{"compound": "amorphous Si79Al21 oxynitride with 60% N", "method": "r²SCAN with HSE06's shift", "remark": "a learned potential made the glass", "computed Tauc gap [eV]": 5.12, "refractive index at 633 nm": 1.848}
{"compound": "amorphous Hf52Nb28Ba20 oxide", "method": "r2SCAN", "remark": "a learned potential made the glass", "static dielectric constant ε0": 17.3}
{"compound": "a-Ge44Sb20Te30Se6", "method": "r²SCAN+rVV10", "remark": "a learned potential made the glass", "density [g/cm^3]": 5.526, "tensile modulus [GPa]": 32.4, "mean number of nearest neighbours": 3.15, "mean bond length [Å]": 2.662, "ΔEf [eV/atom]": 0.0747}
{"compound": "a-Sb32Se68", "method": "r²SCAN+rVV10", "remark": "a learned potential made the glass", "tensile modulus [GPa]": 20.1, "mean number of nearest neighbours": 2.46, "ΔEf [eV/atom]": -0.122}
{"compound": "amorphous Cu64La25Au11", "method": "r2SCAN", "remark": "a learned potential made the glass", "density [g/cm^3]": 8.595, "mean bond length [Å]": 2.914, "ΔEf [eV/atom]": -0.210}
{"compound": "a-As28Sb8Te40Se24", "method": "r²SCAN with HSE06's shift", "remark": "a learned potential made the glass; this method failed a lab check: Tauc gap, between like materials", "computed Tauc gap [eV]": 0.912}
{"compound": "a-(Bi2O3)0.459(Ta2O5)0.376(HfO2)0.165", "method": "r²SCAN with HSE06's shift", "remark": "a learned potential made the glass", "computed Tauc gap [eV]": 3.89, "refractive index at 633 nm": 2.288}
{"compound": "a-(ZnO)0.817(In2O3)0.183", "method": "r²SCAN+rVV10", "remark": "a learned potential made the glass", "density [g/cm^3]": 6.098, "tensile modulus [GPa]": 97.6, "average cation coordination number": 4.56, "mean bond length [Å]": 2.049, "ΔEf [eV/atom]": -1.61}
{"compound": "a-SiO0.938N0.708", "method": "r2SCAN", "remark": "a learned potential made the glass", "static dielectric constant ε0": 5.69}
{"compound": "a-(HfO2)0.693(Al2O3)0.163(Lu2O3)0.144", "method": "r²SCAN with HSE06's shift", "remark": "a learned potential made the glass", "computed Tauc gap [eV]": 5.54, "refractive index at 633 nm": 1.981}
{"compound": "a-B57C24N13H6 (at.%, mass density 2.337 g cm⁻³)", "method": "r²SCAN with HSE06's shift", "remark": "a learned potential made the glass; this method failed a lab check: refractive index", "refractive index at 633 nm": 2.826}
{"compound": "a-(La2O3)0.418(TiO2)0.582", "method": "r2SCAN", "remark": "a learned potential made the glass", "static dielectric constant ε0": 25.1}
{"compound": "a-Si0.76Y0.24O1.253N0.418", "method": "r²SCAN with HSE06's shift", "remark": "a learned potential made the glass", "computed Tauc gap [eV]": 5.07, "refractive index at 633 nm": 1.751}
{"compound": "a-(SiO2)0.83(La2O3)0.17", "method": "r2SCAN", "remark": "a learned potential made the glass", "static dielectric constant ε0": 9.60}
{"compound": "amorphous As27Si8Se35Te30", "method": "r²SCAN with HSE06's shift", "remark": "a learned potential made the glass; this method failed a lab check: Tauc gap, between like materials", "computed Tauc gap [eV]": 1.05}
{"compound": "a-Si0.72La0.28O1.029N0.554", "method": "r2SCAN", "remark": "a learned potential made the glass", "static dielectric constant ε0": 12.5}
{"compound": "a-(SiO2)0.925(Al2O3)0.075", "method": "r²SCAN+rVV10", "remark": "a learned potential made the glass", "density [g/cm^3]": 2.329, "tensile modulus [GPa]": 74.4, "average cation coordination number": 4.01, "mean bond length [Å]": 1.635, "ΔEf [eV/atom]": -2.98}
{"compound": "Fe42Co29B29 metallic glass", "method": "r2SCAN", "remark": "a learned potential made the glass", "density [g/cm^3]": 7.542, "mean number of nearest neighbours": 12.0, "mean bond length [Å]": 2.393, "ΔEf [eV/atom]": -0.0285}
{"compound": "a-Ge15Te35Se50", "method": "r²SCAN with HSE06's shift", "remark": "a learned potential made the glass; this method failed a lab check: Tauc gap, between like materials", "computed Tauc gap [eV]": 1.06}
{"compound": "a-Ge26Te74", "method": "r²SCAN+D3", "remark": "a learned potential made the glass", "computed bandgap energy with band tails omitted [eV]": 0.95}
{"compound": "a-Ge11Si6Te55Se28", "method": "r²SCAN with HSE06's shift", "remark": "a learned potential made the glass", "refractive index at 1550 nm": 3.903}
{"compound": "a-(SiO2)0.964(P2O5)0.036", "method": "r2SCAN", "remark": "a learned potential made the glass", "static dielectric constant ε0": 3.94}
{"compound": "amorphous Si oxynitride with 95% N", "method": "r²SCAN with HSE06's shift", "remark": "a learned potential made the glass", "computed Tauc gap [eV]": 4.60, "refractive index at 633 nm": 2.029}
{"compound": "a-(B2O3)0.7(Na2O)0.3", "method": "r²SCAN+rVV10", "remark": "a learned potential made the glass", "mean bond length [Å]": 1.844, "ΔEf [eV/atom]": -2.47}